First-principles data

HfGa2Al3 (P-4m2) was studied in DFT-r2SCAN, where its DOS within ~0.4 eV of E_F equals 0.348 states/eV per atom. Within HISS, a neutral Cu-on-Ti antisite defect in Ti2CoCuAl4 (R-3m) (supercell of 32 atoms) is found to have a DOS within ~0.4 eV of E_F of 0.296 states/eV per atom. Within DFT (LDA), SrPt3Al2 (P6/mmm) is found to have a DOS within ~0.4 eV of E_F of 0.299 states/eV per atom. Within r²SCAN+SOC, a B dopant on a N site in ZrMo2N3 (P63/mcm) (with 16.7% boron) is found to have a DOS within ~0.4 eV of E_F of 0.333 states/eV per atom. A neutral S-site vacancy (site 1 of 2) in Y8SiSe3S4 (R-3m) (supercell of 32 atoms) was studied in r²SCAN+D3(BJ)-ATM, where its DOS within ~0.4 eV of E_F equals 0.377 states/eV per atom. A neutral Cu interstitial in MoSi2O6 (C2/c) (36-atom cell) was studied in DFT (LDA), where its DOS within ~0.4 eV of E_F equals 0.201 states/eV per atom, its net μ_spin per cell equals 0.014 μB and its maximum atom-resolved spin moment equals 0.004 μB. A neutral Zr-site vacancy in ZrCuAl (P31m) (supercell of 27 atoms) was studied in WC, where its DOS within ~0.4 eV of E_F equals 0.609 states/eV per atom. Within rVV10, a P dopant on a C site in SnSi4CGe4 (I-4m2) (substitution level 1/5) is found to have a DOS within ~0.4 eV of E_F of 0.165 states/eV per atom.